compound, case, theory, remark, ¹⁷O quadrupolar coupling constant C_Q [MHz]
amorphous In-Ga-Zn oxide (In:Ga:Zn = 1:3:2), "O atom (bonded to 1 In and 2 Ga; 2.53 Å from the defect) at interstitial H (charge +1; as a hydroxyl; nearest metals Zn at 2.4 Å, Ga at 2.4 Å, In at 2.7 Å, Zn at 3.1 Å and In at 3.1 Å)", LAK on r2SCAN geometries, such values missed their lab check; a learned potential made the glass, 4.16
non-crystalline InGaZnO₄ formed by cooling at 3 kelvin per picosecond, "O atom (bonded to 2 In, 1 Ga and 1 Zn; to 1 In, 1 Ga and 1 Zn without the defect; 3.50 Å from the defect) at interstitial H (charge -1; as a hydroxyl; nearest metals Zn at 2.5 Å, Zn at 2.6 Å, Ga at 2.7 Å, Zn at 2.8 Å and Ga at 3.2 Å)", LAK on r2SCAN geometries, "such values missed their lab check; a learned potential made the glass; metals trap two of the electrons, and in HSE06 such forms are almost never as stable as charge +1; includes a lasting rearrangement of the glass", 1.22
"In-Ga-Zn oxide (amorphous, 1:3:6 metal atomic ratio)", "O atom (bonded to 1 Ga and 3 Zn; 2.94 Å from the defect) at an O vacancy holding one H (charge -1; as H on metal; the missing O was bonded to 1 Ga and 2 Zn; nearest metals Ga at 1.5 Å, Zn at 1.7 Å, Zn at 1.8 Å, Zn at 2.7 Å and Ga at 3.3 Å)", HSE06 on r2SCAN geometries, "such values missed their lab check; a learned potential made the glass; metals trap two of the electrons, and in HSE06 such forms are almost never as stable as charge +1", -2.34
"In-Ga-Zn oxide (amorphous, 2:1:1 metal atomic ratio)", "O atom (bonded to 3 In and 1 Ga; 3.49 Å from the defect) at an O vacancy (charge 0; the missing O was bonded to 2 In and 1 Ga; nearest metals Ga at 1.6 Å, In at 1.7 Å, In at 2.2 Å, Zn at 3.8 Å and In at 3.9 Å)", LAK on r2SCAN geometries, such values missed their lab check; a learned potential made the glass, 2.59